{"compound": "Pb2HfO4", "space_group": "P21/c", "method": "GGA-PBE", "calculated density [g cm⁻³]": 7.99, "ΔE vs. competing phases [meV atom⁻¹]": 43, "cohesive energy Ec [eV per atom]": 5.61}
{"compound": "Sc-Fe-Be compound ScFe4Be8", "space_group": "I4/mmm", "method": "r²SCAN", "calculated density [g cm⁻³]": 4.12, "ΔE vs. competing phases [meV atom⁻¹]": 244, "cohesive energy Ec [eV per atom]": 4.06, "N(EF) [per eV per atom]": 0.46}
{"compound": "manganese cobalt silicide (Mn3CoSi)", "space_group": "Cmcm", "method": "r2SCAN+rVV10", "E_f [eV per atom]": -0.29}
{"compound": "lanthanum neodymium tantalum oxide (LaNd2Ta3O12)", "space_group": "P21", "method": "r2SCAN+rVV10", "elastic shear modulus [GPa]": 77, "tensile modulus [GPa]": 200}
{"compound": "yttrium copper telluride (YCuTe2)", "space_group": "Pnma", "method": "r²SCAN", "E_f [eV per atom]": -1.05}
{"compound": "caesium silver iron chloride", "space_group": "Fm-3m", "method": "r2SCAN+rVV10", "volume [Å³/atom]": 26.4}
{"compound": "uranium ruthenium nitride (U2RuN2)", "space_group": "I4/mmm", "method": "r²SCAN", "highest magnetic moment on any atom [μB]": 1.57, "magnetisation μ0M [T]": 0.59, "absolute DOS spin polarization at EF [%]": 80}
{"compound": "magnesium zirconium germanide (MgZrGe)", "space_group": "P4/nmm", "method": "r²SCAN", "elastic shear modulus [GPa]": 62, "tensile modulus [GPa]": 154}
{"compound": "EuMo2Si2B4", "space_group": "Immm", "method": "GGA-PBE", "highest magnetic moment on any atom [μB]": 6.59, "magnetisation μ0M [T]": 0.66, "absolute DOS spin polarization at EF [%]": 11, "ferromagnetic stabilization energy relative to the lowest competing magnetic order [meV per magnetic atom]": 3}
{"compound": "CoMnMoO6", "space_group": "P-421m", "method": "r2SCAN+rVV10", "maximal altermagnetic spin-splitting energy [eV]": 0.31, "average AM spin splitting [eV]": 0.062, "energy by which the lowest altermagnetic ordering is favored over its best non-AM competitor [meV per magnetic atom]": 1.7}
{"compound": "CsNaH2", "space_group": "P3121", "method": "r²SCAN", "E_f [eV per atom]": -0.25}
{"compound": "Ti2NSe", "space_group": "P63/mmc", "method": "GGA-PBE", "bulk elastic modulus [GPa]": 166}